Computed values

r2SCAN on HSE06 geometries predicts that a vacancy–H defect pair (V$_{B}$–H$_{i}$) in hexagonal boron nitride (at the measured lattice, charge -1, spin 1/2, about C2v symmetry, nucleus: B with 3 N at 1.44 to 1.45 Å, 3.78 Å from the atom with the most spin, mean of 2 alike) (remark: in a test radical the isotropic part was over 25% off the all-electron value) has an isotropic ¹¹B hyperfine coupling constant of 5.75 MHz and a dipolar hyperfine coupling T of ¹¹B (A∥ = a$_{iso}$ + 2T) of 0.85 MHz.